DFT results

compound & symmetry & functional & shear modulus [GPa] & Young's modulus [GPa] \\
\hline
Mg$_{3}$ZnS$_{4}$ & Pmn2$_{1}$ & r²SCAN+rVV10 & 23 & 61 \\
CuNbF$_{6}$ & R$\bar{3}$ & r²SCAN+rVV10 & 15 & 38 \\